Simulation summary

- calcium cyanamide (CaCN2) (R-3m): r²SCAN shear modulus (Hill average) 19.98 GPa, Young's modulus (Hill average) 55.13 GPa, elastic constant C11 105.7 GPa, elastic constant C12 38.60 GPa, elastic constant C13 57.31 GPa
- gamma-TiAl (P4/mmm), at 15 GPa: LDA lowest optical phonon at the zone centre (negative if imaginary) 310.7 cm⁻¹
- ScAl2N3 (I-4m2), -1.5% uniaxial strain along [110]: HSE computed smallest direct gap 3.641 eV
- ordered Ta0.5Nb0.5W (P4/mmm): MACE-MPA-0 (machine-learned potential) (remark: without LO-TO splitting) top optical phonon 221 cm-1